Calculated properties

Crystal & Theory & Remark & WF_eff [eV] \\
\hline
Au3Zr–ZrO2 interface & DFT-r2SCAN & a learned potential made the glass; this method failed a lab check: effective work function on HfO₂ & 4.01 \\